trigonal GeSe2 in P-3m1
functional: r2SCAN+rVV10
formation energy per atom: -0.2 eV/atom
measured: GeSe2 (phase not stated): formation enthalpy -93.2 kJ/mol (single crystal, 298.15 K, mean of two discrepant calorimetric methods, uncertainty 12 kJ/mol, fluorine combustion)